First-principles data

At the GGA-PBEsol level, diffusion of the pair of substitutional S and a vacancy on Ni sites along the Σ5 (310)[001] symmetric tilt grain boundary in fluorite NiSi2 (remark: not checked against measurements; the defect's lowest form includes an antisite, and might come apart) shows a point-defect segregation energy from bulk NiSi2 (negative if exothermic) of -2.65 eV.